First-principles data

bare monoclinic HfO2(001), surface Hf atom (bonded to 6 O, and to F of the adsorbate; 1.1 Å below the adsorbate-free surface's top heavy atom) beside intact adsorbed SiF4, coverage 0.95 per nm² by HSE06 ΔSCF on r2SCAN+rVV10 geometries (remark: its lab check passed, but had no case like this; the surface is metastable, as it has a lower form; at best metastable, as a reacted form is lower; a bond of the surface opens; less sure for a transition metal in a compound) -> XPS chemical shift of Hf 4f7/2 from the substrate component 0.29 eV
TiN(111) slab capped by a complete layer of NH in place of the next N plane, Hf atom (bonded to 4 Br, and to 3 N of the surface) of intact adsorbed HfBr4, coverage 1.08 per nm² by PBEsol ΔSCF on r2SCAN+rVV10 geometries (remark: not checked against measurements; an idealized termination; less sure for a transition metal in a compound) -> work-function-corrected Hf 4f7/2 binding energy shift vs. Hf with 4 bonded Br neighbours in HfBr₄ vapour (Φ of the adsorbate-free surface added) -4.68 eV
bare (110)-oriented molybdenum surface, Hf atom (bonded to O, H and 11 C, and to Mo of the surface) of intact adsorbed Hf(MeCp)2Me(OMe), coverage 0.65 per nm² by RPBE ΔSCF on r2SCAN+rVV10 geometries (remark: not checked against measurements; partly dissociated, with a bond stretched by over 18%; at best metastable, as a reacted form is lower; less sure for a transition metal in a compound) -> core-level Hf 4f7/2 binding-energy shift (relative to Hf bonded to O and 11 C in gaseous Hf(MeCp)2Me(OMe), after adding the adsorbate-free surface's work function) 0.02 eV
(0001) face of wurtzite-structure ZnO after hydroxylation, carrying 5.6 OH bridges per nm², Hf atom (bonded to 4 Cl, and to O of the surface) of intact adsorbed HfCl4, coverage 0.92 per nm² by PBEsol ΔSCF on r2SCAN+rVV10 geometries (remark: not checked against measurements; the slab has an unscreened polarization field; a bond of the surface opens; less sure, as electrons probably drifted into a level that the hole pulls down; less sure for a transition metal in a compound) -> Hf 4f7/2 core-level shift with respect to Hf bound to 4 Cl atoms in gaseous HfCl₄ -4.07 eV